Calculations on the F_Cu-H_i pair in Cu [Fm-3m, cubic] (2.76 Å pair in a 108-site cell, 3 host atoms common to both first shells, H–Cu coordination number 6) with r2SCAN yield a change in the relaxation volume on pairing of 0.1 Å³, a largest displacement of a host atom of 0.09 Å, a Bader charge of F of -0.75 e, a shortest F-Cu distance of 2.26 Å, a displacement of F off the lattice site of 0.41 Å and a Bader charge of H of -0.30 e.